First-principles data

Compound	Symmetry	Case	Theory	Remark	Result
Ti7WSn2C4P2	Aem2	far pair	DFT (r2SCAN)	-	mean density of states in a window of roughly ±0.4 eV centred on E_F 0.414 states/eV per atom; pair binding energy (negative = bound) 0.205 eV
praseodymium manganese germanide (PrMnGe)	P4/nmm, No. 129	(100) facet, film thickness 4.0 Å	N12	-	vacuum work function 2.8 eV
lanthanum silver gold silicide (La4Ag3AuSi4)	Imm2, No. 44	-	DFT (r2SCAN)	-	mean atomic volume 24 A^3/atom
praseodymium bismuth oxide (Pr2BiO2)	I4/mmm, No. 139	-	DFT (PBEsol)	-	total magnetic moment per atom 0.8 Bohr magnetons per atom
Hf-Pd compound Hf5Pd3	P4/mmm, No. 123	(110) facet, film thickness 4.6 Å	DFT (PBEsol)	-	vacuum work function 4.0 eV
MgZrTiO5	Cmc21	N substituting for O (site 5 of 5), 3.33% N	GW (G0W0 from r2SCAN)	doubtful: the cells may be in different spin or electronic states, so their differences needn't come from the stated change	calculated maximum bandgap in the neighbourhood of the Fermi energy 2.342 eV; calculated energy gap between occupied and unoccupied states 2.342 eV
ordered K0.5Rb0.5LiTe	P4mm, No. 99	-	DFT (PBEsol)	-	bulk modulus B 20 GPa
Nb6Mo5Co	Immm	-	PET-OMat-S (machine-learned potential)	without LO-TO splitting	highest Γ-point phonon frequency 246 cm⁻¹